First-principles data

| Compound | Space group | Method | Calculated band gap [eV] |
|---|---|---|---|
| Hf2N | I41/amd | HSE06 | 0.00 |